Calculated properties

formula; case; functional; remark; result
one Pt dopant at a first-layer Ti lattice site of the Ti(0001) slab; -; BEEF-vdW on rescaled rev-vdW-DF2 geometries; "the same calculation in rev-vdW-DF2 missed its lab check on pure metals; magnetic, but relaxed without spin"; "substitution energy of Pt for Ti relative to bulk Pt and bulk Ti -2.12 eV; E_segr from a like site at 4.5 Å depth to this site (negative if exothermic) -0.44 eV"
bare Cu(111); "tetrakis(dimethylamido)hafnium adsorbed on a full inhibitor layer of butylphosphonic acid (bound by BuPO3H2 → PC4H10O3* + ½ H2; 5.4 per nm²), less one molecule per cell,, 1.48 nm² cell"; r2SCAN+rVV10; the reference layer relaxed to a lower form; "nearest-neighbour distance from the molecule's Hf to inhibitor H 3.19 Å; height of the precursor Hf atom above the topmost heavy atom of the undisturbed layer 3.6 Å; adsorbate net charge from Bader analysis 0.02 e"